## Cd4ZnS4Te (Cm), neutral Cd vacancy (site 2 of 4), 30-atom cell, from the pure elements
PET-OMAD-S+D3(BJ) (machine-learned potential) results
E$_{form}$: 1.14 eV

## BeGaAlTe4 (I-4), neutral Te vacancy, 35-atom cell, from the pure elements
r2SCAN results
E$_{form}$: 2.57 eV

## Ca3FeN3 (P63/m), neutral Fe vacancy, 28-atom cell, from the pure elements
r2SCAN results
remark: doubtful
E$_{form}$: 3.98 eV

## ScYLa$_{2}$ (No. 8), $\mathrm{V_{Sc}}^{0}$, 36-atom cell, from the pure elements
r2SCAN results
remark: doubtful: it includes the strain energy of another functional's geometry
E$_{form}$: 1.12 eV

## AlGa$_{5}$P$_{3}$As$_{3}$ (No. 156), $\mathrm{V_{As}}^{0}$ (site 2 of 3), 36-atom cell, from the pure elements
HSE06 results
remark: doubtful: it includes the strain energy of another functional's geometry
E$_{form}$: 3.75 eV

## Co$_{2}$La$_{2}$Si (No. 166), $\mathrm{V_{Si}}^{0}$, 35-atom cell, from the pure elements
r2SCAN+SOC results
remark: doubtful: it includes the strain energy of another functional's geometry
E$_{form}$: 3.80 eV

## In$_{3}$RhMg$_{2}$ (No. 51), $\mathrm{Mg_{Rh}}^{0}$, 24-atom cell, from the pure elements
WC results
remark: doubtful: it includes the strain energy of another functional's geometry
E$_{form}$: 2.02 eV

## TlRbC$_{2}$O$_{6}$ (No. 148), $\mathrm{V_{C}}^{0}$, 30-atom cell, from the pure elements
r2SCAN+D4 results
E$_{form}$: 6.21 eV

## Ir$_{2}$CaBaN$_{2}$ (No. 115), $\mathrm{Ir_{i}}^{0}$, 24-atom cell, from the pure elements
BLYP results
remark: doubtful: it includes the strain energy of another functional's geometry
E$_{form}$: 4.14 eV

## AlPt$_{2}$CaGe (No. 129), $\mathrm{V_{Al}}^{0}$, 30-atom cell, from the pure elements
HSE06 results
remark: doubtful: it includes the strain energy of another functional's geometry
E$_{form}$: 2.43 eV

## Al$_{6}$AuBa (No. 123), $\mathrm{Al_{i}}^{0}$, 32-atom cell, from the pure elements
PET-OMAD-S (machine-learned potential) results
E$_{form}$: 0.96 eV

## Ga$_{7}$P$_{6}$Sb (No. 160), $\mathrm{V_{Ga}}^{0}$ (site 6 of 7), 42-atom cell, from the pure elements
SOGGA11 results
remark: doubtful: it includes the strain energy of another functional's geometry
E$_{form}$: 3.68 eV